When a single Ru adatom at a densely packed step edge of Cu(100) is calculated with PBEsol (remark: the adatom is metastable, as it's lower once it enters or rearranges the surface), the energy at the step's foot relative to the terrace is -0.651 eV.